Simulation summary

Ni3CuS8 [R-3] | hybrid DFT (HSE06) (remark: doubtful: the cells may be in different spin or electronic states, so their differences needn't come from the stated change) | mean density of states in a window of roughly ±0.4 eV centred on E_F: 0.437 states/eV per atom
Cu6PtPdCd3Mg [No. 160] | DFT (r2SCAN) | V/N: 15 A^3/atom
CsCl-type LaAg [Pm-3m] | MS0 | mean density of states in a window of roughly ±0.2 eV centred on E_F: 0.730 states/eV per atom | mean carrier speed at the Fermi energy: 5.939 10⁵ m/s
Al2Mg2Se5 [No. 164], sheet, layer number N = 1 | HSE12s | computed lowest direct band-gap energy E_dir: 2.386 eV
Ga4Au7Y3 [No. 2], aluminum substitutional on gallium (5-fold site), 1 of 8 replaced | hybrid DFT (HSE06) | substitution energy: -0.2 eV
Nb2TiZnO8 [No. 3], neutral titanium on the niobium site (4-fold site), 24-atom simulation cell | hybrid DFT (HSE06) (remark: doubtful: the cell's symmetry or starting geometry may have kept it from a lower structure) | computed max. energy gap near E_F: 3.310 eV | computed energy separation between the highest filled and lowest empty states: 0.000 eV | largest single-site spin moment (m_max): 0.269 Bohr magnetons
barium platinate [No. 186] | DFT (PBEsol) | V/N: 15 A^3/atom
TaSrF7(0 1 0) slab [No. 11], film 3.6 angstroms in thickness | hybrid DFT (HSE06) | computed lowest direct band-gap energy E_dir: 8.190 eV
GaCu3Y2Ge4 [No. 21], silver substitutional on copper (4-fold site), 1 of 9 replaced | hybrid DFT (HSE06) | substitution energy: 0.4 eV
Nb2W2Mo3 [C2/m], (100) surface, 5.0 Å film | HSE03+SOC | computed energy gap: 0.0 eV
Ir2CaSrSi2 [No. 99], neutral calcium vacancy, 24-atom cell, chemical potentials of the pure elements | DFT (r2SCAN) | formation enthalpy: 2.2 eV
Al3MgSr [No. 119], neutral magnesium on the aluminum site (4-fold site), 45-atom cell, chemical potentials of the pure elements | hybrid DFT (HSE06) (remark: doubtful: it includes the strain energy of another functional's geometry) | formation enthalpy: 0.4 eV
LiGeBiTe3(11-20) slab [No. 156], film 4.3 angstroms in thickness | vdW-DF3-opt2 | conduction band minimum below the vacuum level: 3.7 eV
α-molybdenum(IV) telluride | hybrid DFT (HSE06) | computed max. energy gap near E_F: 1.182 eV | computed energy separation between the highest filled and lowest empty states: 1.182 eV [experiment: band gap 1.0 eV (single crystal, resistivity versus temperature)]
Heusler GaRu2Mn(1 1 0) slab [No. 225], film 8.4 angstroms in thickness | DFT (r2SCAN) (remark: not the ground state; doubtful) | work function φ: 4.6 eV
Pb2HgF6 [Immm], (001) surface, 12.2 Å film | DFT (PBEsol) | VBM depth below vacuum: 6.3 eV